Simulation summary

1. LiScTiO4 (C2): r2SCANh average volume per atom 11 Å³ per atom